DFT results

Co3C (space group Pnma, No. 62), -2.4% axial strain in the [100] direction by MACE-MPA-0 (machine-learned potential) → strain energy 4.539 meV atom⁻¹, applied uniaxial stress (σ > 0 for tension) -6.958 GPa
MgO (space group R-3m, No. 166), +0.5% equibiaxial strain in (0001) by PET-MAD-S 1.6 (machine-learned potential) → strain energy 0.601 meV atom⁻¹, mean in-plane normal stress in the tension-positive convention 2.025 GPa
Cd5SeTe4 (space group R3m), -2.4% biaxial strain in the (0001) plane by DFT (PBEsol) → strain energy 9.562 meV atom⁻¹, mean in-plane normal stress in the tension-positive convention -1.857 GPa
rock-salt YbSe, +3% equibiaxial strain in (001) by PET-OMat-S+D3(BJ) (machine-learned potential) → strain energy 27.04 meV atom⁻¹, mean in-plane normal stress in the tension-positive convention 6.080 GPa
hexagonal GeSb4Te7, +2% equibiaxial strain in (0001) by rev-vdW-DF2 → strain energy 5.429 meV atom⁻¹, mean in-plane normal stress in the tension-positive convention 1.343 GPa
SiC3 (space group R3m, No. 160), +1.5% equibiaxial strain in (0001) by GFN1-xTB (tight binding) → strain energy 6.676 meV atom⁻¹, mean in-plane normal stress in the tension-positive convention 8.371 GPa
Ru7Rh (space group Amm2, No. 38), +2.4% shear, axes [001] and [100] by CHGNet 0.3.0 (machine-learned potential) → strain energy 1.642 meV atom⁻¹, shear stress τ 1.510 GPa
ordered InP0.2Sb0.8 (space group R3m, No. 160), +6.75% shear, axes [0001] and [1-100] by DFT (PBE) → strain energy 8.507 meV atom⁻¹, shear stress τ 1.150 GPa
Ir2Pd (space group I4/mmm, No. 139), -1% axial strain in the [001] direction by PET-OMAD-S (machine-learned potential) → strain energy 1.349 meV atom⁻¹, applied uniaxial stress (σ > 0 for tension) -3.050 GPa
alpha-PbO2-type TiO2, -0.8% axial strain in the [001] direction by GFN1-xTB (tight binding) → strain energy 0.389 meV atom⁻¹, applied uniaxial stress (σ > 0 for tension) -1.734 GPa
2H-Si0.5Ge0.5, uniaxial [11-20] strain of -4.5%, laterally clamped by PET-OMAD-S (machine-learned potential) → strain energy 21.08 meV atom⁻¹, applied uniaxial stress (σ > 0 for tension) -7.282 GPa
In3Ga5N8 (space group Pm), +0.5% biaxial strain in the (001) plane by PW91 → strain energy 0.567 meV atom⁻¹, mean in-plane normal stress in the tension-positive convention 1.341 GPa
NbV4Si3 (space group I4/mcm, No. 140), +3.6% equibiaxial strain in (001) by DFT (r2SCAN) (remark: doubtful) → strain energy 45.74 meV atom⁻¹
ordered Ge1.5Si1.5N4 (space group Imm2, No. 44), under biaxial strain of -2.25% in the (001) plane, other dimensions fixed by PET-MAD-S 1.6 (machine-learned potential) → strain energy 19.55 meV atom⁻¹, mean in-plane normal stress in the tension-positive convention -16.26 GPa
In4AlP2Sb3 (space group R3m, No. 160), +2.25% equibiaxial strain in (0001) by DFT-LDA → strain energy 9.635 meV atom⁻¹, mean in-plane normal stress in the tension-positive convention 2.291 GPa
Bi3SbTe6, two-dimensional crystal, uniaxial strain of +1% parallel to the shortest primitive vector by DFT (r2SCAN) → strain energy 0.434 meV atom⁻¹, uniaxial stress (tension positive) 0.484 N/m